Simulation summary

We ran rVV10 on Ti2HgCl4 (P-1) and found that its theoretical widest gap near the Fermi level is 0.218 eV and its theoretical gap between filled and empty levels is 0.218 eV.
When the (101) facet of YB2C2 (I4/mcm) (t_film = 6.4 Å) is calculated with hybrid DFT (HSE06) (remark: doubtful: it includes the strain energy of another functional's geometry), the surface energy is 1.85 J/m2.
When the (010) facet of RbNa2Bi (Pmmn) (t_film = 10.8 Å) is calculated with hybrid DFT (HSE06), the mean distance to the nearest neighbour is 3.357 Å, the distance between the film's outermost nuclei is 10.32 Å and the shortest distance between two atoms is 3.189 Å.
When the (110) facet of Heusler TiPd2Al (t_film = 19.7 Å) is calculated with SevenNet-l3i5 (machine-learned potential), the surface energy is 1.30 J/m2.
We ran DFT (r2SCAN) on the point defect Pt_Hf (4-fold site) in Hf3Si2 (P4/mbm) (site fraction 1/24) and found that its density of states within about 0.4 eV of the Fermi level is 0.593 states/eV per atom.
We ran DFT-PBEsol on the (110) facet of Rh4Co5 (I4/mmm) (t_film = 10.8 Å) and found that its density of states within about 0.2 eV of the Fermi level is 1.506 states/eV per atom, its spin polarisation near the Fermi level is -30.13 % and its largest spin moment on one atom is 1.920 μB.
We ran hybrid DFT (HSE06) on the point defect Sb_Ti^0 (next to 4 In, 2 Sb and 6 Ti) in Ti5In2Sb (I4/mmm) (32-atom supercell, elemental reference states) (remark: doubtful: it includes the strain energy of another functional's geometry) and found that its defect formation energy is 0.94 eV.
When the point defect Ge_In in ScPt6In (P4/mmm) (site fraction 1/4) is calculated with DFT-PBEsol, the density of states within about 0.4 eV of the Fermi level is 0.571 states/eV per atom.
We ran hybrid DFT (HSE06) on a neutral Pt vacancy in Ti3PtC2 (P63/mmc) (48-atom cell, from the pure elements) (remark: doubtful: it includes the strain energy of another functional's geometry) and found that its defect formation energy is 2.73 eV.
When the point defect Ca_Ba in Ba2Se3 (Cmc2_1) (site fraction 1/12) is calculated with r²SCAN+D3(BJ), the theoretical widest gap near the Fermi level is 1.620 eV and the theoretical gap between filled and empty levels is 1.620 eV.
When Zr4CN2O (Cmmm) is calculated with DFT-PBEsol, the density of states within about 0.4 eV of the Fermi level is 0.288 states/eV per atom, the shear modulus (Hill average) is 139.9 GPa, the Young's modulus (Hill average) is 351.4 GPa, the highest zone-centre vibration of the computed cell is 670.1 cm⁻¹, the energy of mixing from Zr4C3O and Zr4N3O in the Cmmm structure is -29.94 meV/atom and the Poisson's ratio (Hill average) is 0.256.
When Na substituting for Hf in HfSiO4 (I41/amd) (16.7% Na) is calculated with DFT-PBEsol (remark: doubtful: the moment doesn't fit the electron count, so bands are partly filled on this k-mesh), the net spin moment of the cell is 2.778 μB and the largest spin moment on one atom is 0.401 μB.
We ran HISS on Ti2Si3 (Fmmm) and found that its density of states within about 0.4 eV of the Fermi level is 0.233 states/eV per atom.
When Sn2GeTeSe3 (Cm) is calculated with DFT (LDA), the bulk modulus is 51 GPa.
When Fe substituting for Mo (site 1 of 2) in Mo2SnS6 (P3m1) (1 in 8) is calculated with LDA+U (remark: doubtful: the moment doesn't fit the electron count, so bands are partly filled on this k-mesh), the net spin moment of the cell is 2.911 μB and the largest spin moment on one atom is 3.219 μB.
We ran DFT (LDA) on Ca5Zn3 (Fmmm) and found that its density of states within about 0.4 eV of the Fermi level is 0.932 states/eV per atom.
We ran MS-B86bl on Sc3SeS2 (Immm) (remark: doubtful: it includes the strain energy of another functional's geometry) and found that its energy of formation is -1.73 eV/atom.
We ran DFT-PBEsol on the (11-20) facet of Na4HgP2 (R-3m) (t_film = 5.0 Å) and found that its ionization energy is 3.00 eV.
When Cs2SeO3 (P-3m1) is calculated with SevenNet-l3i5 (machine-learned potential), the volume is 26.0 Å³/atom.
When Sr3In3Sn2GeH3 (R3) is calculated with PET-OMAD-S+D3(BJ) (machine-learned potential), the shear modulus (Hill average) is 26.91 GPa, the Young's modulus (Hill average) is 67.00 GPa, the highest zone-centre vibration of the computed cell is 1115 cm⁻¹, the energy of mixing from SrInGeH and SrInSnH in the P3m1 structure is 1.580 meV/atom, the Poisson's ratio (Hill average) is 0.245 and the longitudinal speed of sound in a polycrystal is 3.678 km/s.
When the point defect Va_Bi^0 in La4BiAs2Te (P2/m) (32-atom supercell, elemental reference states) is calculated with DFT-PBEsol, the defect formation energy is 2.77 eV.
We ran DFT (r2SCAN) on HfTaNbWC4 (Cm) and found that its energy of formation is -0.63 eV/atom.
We ran hybrid DFT (HSE06) on the (10-10) facet of Nb2CuZn3 (P6_3/mmc) (t_film = 4.3 Å) and found that its theoretical band gap is 0.00 eV.
We ran DFT (r2SCAN) on the (11-20) facet of Pb2SnSSe2 (P-3m1) (t_film = 4.2 Å) and found that its theoretical band gap is 1.57 eV.